Simulation summary

Calculations on Gd2PdPt3Ge4 (space group P-4m2) with DFT-r2SCAN yield a modulus of elasticity in shear of 33 GPa and an elastic modulus (E) of 92 GPa. With DFT-PBE, we obtain for Y8Fe2As9 (space group C2/m) a cell volume per atom of 23.0 A^3/atom. Calculations on Fe₂GaMoO₆ (iron gallium molybdenum oxide) (space group R3, rhombohedral) with r2SCAN+U yield a net spin moment of 0.30 Bohr magnetons per atom. Calculations on antimony(III) oxyfluoride (SbOF) (space group Cmcm, orthorhombic) with DFT-PBE yield a ρ_calc of 4.42 g/cc, a decomposition energy (negative if stable) of 33 meV atom⁻¹ and an atomisation energy per atom of 4.07 eV/atom. With r2SCAN+D4, we obtain for S2O3Br3 (space group P1) a cell volume per atom of 26.6 A^3/atom. With DFT-PBE, we obtain for CrGeS3 (space group R-3) a ρ_calc of 3.28 g/cc, a decomposition energy (negative if stable) of 49 meV atom⁻¹ and an atomisation energy per atom of 3.88 eV/atom. Calculations on Sc4PtSi (space group P21/m) with DFT-r2SCAN yield a formation energy of -0.84 eV/atom. Calculations on CaAs (calcium arsenide) (space group P6̄2m, hexagonal) with HSEsol yield a calculated lowest direct bandgap of 1.51 eV, a ρ_calc of 3.70 g/cc and a decomposition energy (negative if stable) of -41 meV atom⁻¹. With DFT-PBE, we obtain for HfFe3B2 (space group P6/mmm) (no spin) a cell volume per atom of 10.4 A^3/atom. With G0W0 from r2SCAN, we obtain for Cs₂K₃AgAs₂ (cesium potassium silver arsenide) (space group C222₁, orthorhombic) (start: r²SCAN) a lowest direct QP gap from one-shot GW starting from r2SCAN of 1.35 eV and a r2SCAN-based G0W0 direct–fundamental gap difference of 0.14 eV. Calculations on YC₇I₂ (space group C2/m, monoclinic) with r2SCAN+rVV10 yield a cell volume per atom of 17.3 A^3/atom. Calculations on TlNO2 (space group P3121) with DFT-PBEsol yield a calculated lowest direct bandgap of 1.43 eV. With r2SCAN+rVV10, we obtain for Tl₄BaTe₃ (thallium barium telluride) (space group R3̄m, rhombohedral) a net spin moment of 0.00 Bohr magnetons per atom. With DFT-PBE, we obtain for SrRh intermetallic (space group Pm3̄m, cubic) a ρ_calc of 6.71 g/cc, an atomisation energy per atom of 3.66 eV/atom and a DOS at EF of 0.71 per eV per atom. With r2SCAN+rVV10, we obtain for ordered BaMg₀.₅Cd₁.₅Bi₂ (space group P4/nmm, tetragonal) a cell volume per atom of 32.0 A^3/atom. Calculations on lithium sulfide (Li₂S) (space group P4/nmm, tetragonal) with DFT-r2SCAN yield a net spin moment of 0.00 Bohr magnetons per atom.